Computed values

| crystal | space group | case | theory | remark | result |
|---|---|---|---|---|---|
| CH<sub>2</sub>CHCH adspecies on the Al termination of CuAl<sub>2</sub>(001) (theta phase) | - | - | r²SCAN+rVV10//rev-vdW-DF2 | the same calculation in rev-vdW-DF2 missed its lab check | E<sub>form</sub> using CH<sub>4</sub> gas and H<sub>2</sub> gas as references 2.75 eV |
| NH<sub>2</sub>* on Si-terminated t-WSi<sub>2</sub>(112) | - | - | r²SCAN+rVV10//rev-vdW-DF2 | the same calculation in rev-vdW-DF2 missed its lab check | E<sub>form</sub> using NH<sub>3</sub> gas and H<sub>2</sub> gas as references -1.18 eV |
| gas-phase ion-pair formation e⁻ + PhCF3 → C7H5F2⁺ (SMILES F[C](F)c1ccccc1) + F⁻ + e⁻ | - | parent molecule: trifluoromethylbenzene | B2GP-PLYP-D3(BJ)//ωB97X-D3(BJ) | not checked against measurements | 0 K thermochemical threshold energy 8.49 eV |
| amorphous In-Ga-Zn oxide (In:Ga:Zn = 3:1:2) | - | O atom (bonded to 3 In; 2.90 Å from the defect) at interstitial H (charge -1; as H on metal; nearest metals In at 1.7 Å, Ga at 2.9 Å, In at 3.0 Å, In at 3.4 Å and In at 3.4 Å) | DFT-r2SCAN | not checked against measurements; a learned potential made the glass; usually not the lowest form at this charge; without the cell's charged background, about 0.2 eV higher per unit of positive charge; with the core hole its sign may differ | initial-state O 1s core-level shift (CLS) from the mean O binding energy in the defect-free film -0.01 eV; change in the atom's initial-state O 1s binding energy on introducing the defect 0.07 eV |
| amorphous gallium zinc oxide with an atomic Ga:Zn ratio of 5:1 | - | Ga atom (bonded to 4 O and 1 H; to 4 O without the defect; 2.10 Å from the defect) at interstitial H (charge -1; as H on metal; nearest metals Ga at 1.6 Å, Ga at 2.1 Å, Ga at 3.0 Å, Ga at 3.1 Å and Zn at 3.3 Å) | DFT-r2SCAN | not checked against measurements; a learned potential made the glass; usually not the lowest form at this charge; includes a lasting rearrangement of the glass; without the cell's charged background, about 0.2 eV higher per unit of positive charge; with the core hole its sign may differ | initial-state Ga 1s core-level shift (CLS) from the mean Ga binding energy in the defect-free film 0.23 eV; change in the atom's initial-state Ga 1s binding energy on introducing the defect 0.03 eV |
| dissociation of adsorbed Ti(NH<sub>2</sub>)Cl<sub>3</sub> into adsorbed Ti(NH)Cl<sub>3</sub> and H on the N/Ti-terminated TiN(100) surface | - | - | optB88-vdW//rev-vdW-DF2 | this method puts whole depositions too far uphill | Δ<sub>r</sub>E for separately adsorbed species 0.77 eV |
| a parallel bilayer of MoS2 in AbA BcB stacking | - | sites lettered from the bottom, anions in capitals | rev-vdW-DF2 with spin-orbit coupling | not checked against measurements | Γ-point valence band edge referenced to the upper vacuum level -5.735 eV; VBM weight on layer 1 from the bottom 46 %; VBM weight on layer 2 from the bottom 54 %; energy of the conduction band bottom at 0.53 of the Γ-to-K line with the top-side vacuum level set to zero -4.500 eV; fraction of the CBM state localized on layer 1 from the bottom 62 %; fraction of the CBM state localized on layer 2 from the bottom 38 % |
| AlAs | F-43m | Sb on As's site at the intrinsic stacking fault on (111), charge 0 | HSE06 on r²SCAN geometries | not checked against measurements | ΔE<sub>seg</sub> (site adjacent to the fault plane, nearest position, negative = segregation favored) -0.014 eV |